formula, system, method, remark, result
reaction Rh(cyclo[CH2CHCHCHCHCH])(EtCp)* → Rh(EtCp)* + cyclo[CH2CHCHCHCHCH]* on Rh(100), -, harmonic transition-state theory on optB88-vdW//rev-vdW-DF2, "the same calculation in rev-vdW-DF2 missed its lab check on barriers; an adsorbate's ring lies on the surface, and has nearly left its metal; the barrier may be far too high, as the path may not begin at the reactant's lowest pose", log10 k_fwd (s⁻¹) at 200 °C 4.4; log10 k_fwd (s⁻¹) at 300 °C 5.9; log10 k_fwd (s⁻¹) at 400 °C 6.9
Ir(cyclo[CH2CHCHCHCHCH])(EtCp)* → Ir(EtCp)* + cyclo[CH2CHCHCHCHCH]* on Ir(111), -, harmonic transition-state theory on RPBE//rev-vdW-DF2, "an adsorbate's ring lies on the surface, and has nearly left its metal", log10 k_fwd (s⁻¹) at 200 °C 7.1; log10 k_fwd (s⁻¹) at 300 °C 8.1; log10 k_fwd (s⁻¹) at 400 °C 8.8
reaction Ru(CH2CHCH2)2(cod)* → Ru(CH2CHCH2)(cod)* + CH2CHCH2* on Ru(0001) precovered with 7.5 NH per nm², "1.59 nm² cell, cod: 1,5-cyclooctadiene", harmonic transition-state theory on r2SCAN+rVV10//rev-vdW-DF2, "the same calculation in rev-vdW-DF2 missed its lab check on clean surfaces' barriers; the layer has a lower arrangement that the search missed; may be too fast, as any rise to the separated fragments isn't counted", "log10 k_fwd (s⁻¹) at 200 °C -0.6; log10 k_fwd (s⁻¹) at 300 °C 1.9; log10 k_fwd (s⁻¹) at 400 °C 3.6; base-10 logarithm of the reaction probability per incident gas molecule at 300 °C, if not blocked by the layer -6.2"